formula, symmetry, system, method, remark, result
quartz (silica), "P3₂21, #154", "Y-on-Si substitution (Y_Si), in its lowest form at each charge", DFT-HSE06, not checked against measurements, "relaxation volume ΔV_rel of the -1 charge state, Fermi energy at the valence band edge 32.4 Å³; ΔV_rel (q = -1, EF = EC) 15.6 Å³; biaxial strain coefficient of the formation energy ((001) plane, tensile strain positive) in charge state -1, Fermi energy at the valence-band maximum -128 meV/%; dE_f/dε for uniaxial stress ∥ [100] (ε > 0 in tension, q = -1, EF = E_VBM, min. over orientations) -100 meV/%; formation energy change per unit tensile strain under [100] uniaxial stress, highest value over orientations, q = -1, EF at the valence band maximum 15 meV/%"
HfZrO4, Pc, "vacancy of Hf next to a vacancy of O, an ordered alloy, in its lowest form at each charge", DD-r2SCAN, not checked against measurements, "relaxation volume ΔV_rel of the -3 charge state, Fermi energy at the valence band edge 7.3 Å³; ΔV_rel (q = -3, EF = EC) 0.8 Å³"
monoclinic zirconia, "P2₁/c, #14", "Mn-on-Zr substitution (Mn_Zr), in its lowest form at each charge", DFT-HSE06, not checked against measurements, "relaxation volume ΔV_rel of the -2 charge state, Fermi energy at the valence band edge 3.1 Å³; ΔV_rel (q = -2, EF = EC) 4.3 Å³"
fluorite-type cobalt disilicide, -, Mg-on-Co substitution (Mg_Co), DFT-r2SCAN, not checked against measurements, "Ω_rel 14.9 Å³; biaxial strain coefficient of the formation energy, (001) plane, tensile strain positive -146 meV/%; slope of defect formation energy vs. axial tensile strain, uniaxial stress in the [100] direction -46 meV/%"
hexagonal lanthanum oxide, -, "N-on-O substitution (N_O), in its lowest form at each charge", DFT-r2SCAN, not checked against measurements, relaxation volume in charge state 0 3.4 Å³
α-molybdenum disilicide, "I4/mmm, #139", P-on-Si substitution (P_Si), RPBE, not checked against measurements, "Ω_rel -0.6 Å³; biaxial strain coefficient of the formation energy, (001) plane, tensile strain positive -23 meV/%; slope of defect formation energy vs. axial tensile strain, uniaxial stress in the [100] direction -9 meV/%"
zirconium trialuminide, "I4/mmm, #139", "substitutional F (F_Al) in the off-centre configuration, the 4c Al site, D023 structure", DFT-r2SCAN, -, point-defect relaxation volume from a 200-site supercell calculation 2.9 Å³; minimum interatomic distance between the defect atom and Al 1.80 Å; distance of the F defect atom from the centre of its site 1.15 Å; Bader net charge of the fluorine atom forming the defect -0.97 e
Cu2O, Pn-3m, "Cl on O's site next to interstitial H, in its lowest form at each charge", DFT-HSE06, not checked against measurements, "relaxation volume ΔV_rel of the +1 charge state, Fermi energy at the valence band edge 11.0 Å³; ΔV_rel (q = +1, EF = EC) 14.9 Å³"
4H-silicon carbide, -, "B–B defect pair (B_Si–B_Si), in its lowest form at each charge", DD-r2SCAN, not checked against measurements, "relaxation volume in charge state 0 -9.5 Å³; slope of the defect formation energy versus biaxial strain in the (001) plane (tensile positive) for charge state 0 249 meV/%; rate of change of the formation energy with uniaxial-stress tensile strain along [100], q = 0, lowest value over orientations 46 meV/%; rate of change of the formation energy with uniaxial-stress tensile strain along [100], q = 0, highest value over orientations 139 meV/%"
TiAl, P4/mmm, "C migration by the interstitial mechanism, at the highest saddle for diffusion in three dimensions, C next to 3 Al and 3 Ti", DFT-r2SCAN, "run without spin, though r2SCAN would give the crystal moments; rough, from a coarse k-mesh", Ω_rel 9.5 Å³
bixbyite In2O3, Ia-3, "Fe on In's site, in its lowest form at each charge", DD-r2SCAN, not checked against measurements, relaxation volume in charge state 0 -6.6 Å³
diamond (carbon), -, "substitutional Tc (Tc_C), in its lowest form at each charge", DFT-HSE06, -, "relaxation volume ΔV_rel of the -1 charge state, Fermi energy at the valence band edge 13.1 Å³; ΔV_rel (q = -1, EF = EC) 12.3 Å³; biaxial strain coefficient of the formation energy ((001) plane, tensile strain positive) in charge state -1, Fermi energy at the valence-band maximum -678 meV/%; linear coefficient of E_f(ε) for uniaxial stress in the [110] direction, ε > 0 in tension, charge state -1, εF at the VBM -336 meV/%"
rhodium, "Fm-3m, #225", substitutional Ir (Ir_Rh), DFT-r2SCAN, -, point-defect relaxation volume from a 216-site supercell calculation 0.5 Å³; minimum interatomic distance between the defect atom and Rh 2.68 Å; Bader net charge of the iridium atom forming the defect -0.15 e
titanium trialuminide, "I4/mmm, #139", "Ni-on-Ti substitution (Ni_Ti), D022 structure", DFT-r2SCAN, -, point-defect relaxation volume from a 256-site supercell calculation -6.6 Å³; minimum interatomic distance between the defect atom and Al 2.62 Å; Bader net charge of the nickel atom forming the defect -1.02 e
silicon, -, "substitutional Mg (Mg_Si), in its lowest form at each charge", DFT-HSE06, -, "relaxation volume ΔV_rel of the -1 charge state, Fermi energy at the valence band edge 11.1 Å³; ΔV_rel (q = -1, EF = EC) 14.0 Å³; biaxial strain coefficient of the formation energy ((001) plane, tensile strain positive) in charge state -1, Fermi energy at the valence-band maximum -86 meV/%; dE_f/dε for uniaxial stress ∥ [110] (ε > 0 in tension, q = -1, EF = E_VBM, min. over orientations) -64 meV/%; formation energy change per unit tensile strain under [110] uniaxial stress, highest value over orientations, q = -1, EF at the valence band maximum -16 meV/%"
aluminum nitride, -, "Mn-on-Al substitution (Mn_Al), in its lowest form at each charge", DFT-HSE06, not checked against measurements, "relaxation volume ΔV_rel of the +1 charge state, Fermi energy at the valence band edge 0.7 Å³; ΔV_rel (q = +1, EF = EC) 7.7 Å³; biaxial strain coefficient of the formation energy ((001) plane, tensile strain positive) in charge state +1, Fermi energy at the valence-band maximum 38 meV/%; dE_f/dε for uniaxial stress ∥ [100] (ε > 0 in tension, q = +1, EF = E_VBM, min. over orientations) -25 meV/%; formation energy change per unit tensile strain under [100] uniaxial stress, highest value over orientations, q = +1, EF at the valence band maximum 38 meV/%"